DFT results

Calculations on Re<sub>Ga</sub> in monoclinic Ga<sub>2</sub>O<sub>3</sub> (charge +3, spin 1/2, on the Ga site with 6 O at a mean 2.00 Å, about Cs symmetry, nucleus: Ga with 4 O at 1.81 to 1.92 Å, 3.42 Å from the atom with the most spin, mean of 2 alike) with DD-PBE0 on HSE06 geometries (remark: the isotropic part lacks core polarization) yield an isotropic hf interaction constant a of ⁶⁹Ga of 49.8 MHz and an axial hyperfine coupling constant b of ⁶⁹Ga (with A∥ = a + 2b) of 4.17 MHz.

With r²SCAN, we obtain for an O atom (bonded to 1 Ga and 2 Zn; 2.80 Å from the defect) at an O vacancy holding two H (charge +2; as one H on metal and a hydroxyl; the missing O was bonded to 2 Ga and 1 Zn; nearest metals Ga at 1.8 Å, Zn at 2.2 Å, Ga at 2.9 Å, Zn at 3.1 Å and Ga at 3.2 Å) in amorphous Ga-Zn mixed oxide with a molar Ga-to-Zn ratio of 1:1 (remark: not checked against measurements; a learned potential made the glass; without the cell's charged background, about 0.2 eV higher per unit of positive charge; with the core hole its sign may differ) an initial-state O 1s core-level binding energy shift relative to the O average in the defect-free film of -0.42 eV and an O 1s binding energy shift in the initial-state approximation, relative to the same atom without the defect of 0.07 eV.